DFT results

Within PBE, the (010) surface of monoclinic HfO2 (space group P21/c) (5.2 Å film) is found to have a CBM depth below vacuum of 1.99 eV. In experiments on HfO2 (phase not stated), the electron affinity is 2.7 eV.
An ultrathin sheet of Bi2TeSe2 (space group C2/m) (2-layer slab) was studied in HSE06, where its CBM depth below vacuum equals 4.68 eV.
An ultrathin sheet of SbOBr was studied in PBE0@PBE, where its CBM depth below vacuum equals 4.40 eV.
The (100) surface of ordered InP0.6As0.4 (space group I-4m2) (6.4 Å thick layer) was studied in PBE, where its CBM depth below vacuum equals 4.44 eV.